At the level of a mean-field microkinetic model on rev-vdW-DF2 (worse than guessing on published processes), thermal ALD of Cu on Cu(111) from [CuI]3, then O2, then H2 (doses: 10 Pa for 2 s then 100 Pa for 10 s then 100 Pa for 10 s, with 5 s purges) (remark: this model missed its lab check; growth may be false or begin too cold, as the functionals may put it too far downhill; saturation is unsure, as dense layers rebuild the surface; by-products leave only because the model's crowding weakens their binding; unlimited, CVD-like growth from an endless supply of gas) shows a net growth per cycle (GPC) of Cu at 400 °C of 7.7 atoms/nm².